| Formula | Theory | Remark | E$_{ad}$, free-atom reference (negative for exothermic adsorption) [eV] |
|---|---|---|---|
| single Mo adatom on the Ru(0001) surface whose outermost layer is one-quarter In | RPBE | the same calculation in r2SCAN+rVV10 missed its lab check on metal adatoms; the added element's arrangement is assumed | -4.686 |
| one Mo atom coadsorbed with 0.25 monolayer of C on Cu(100) | r²SCAN+rVV10 | this method missed its lab check on metal adatoms; the adatom is metastable, as it's lower once it enters or rearranges the surface; the added element's arrangement is assumed | -3.575 |
| single Hf adatom on the Co(0001) surface | r²SCAN+rVV10 | this method missed its lab check on metal adatoms | -6.341 |
| single Cu adatom on the Ta(110) surface whose outermost layer is one-quarter Zr | RPBE | the same calculation in r2SCAN+rVV10 missed its lab check on metal adatoms; the added element's arrangement is assumed | -3.371 |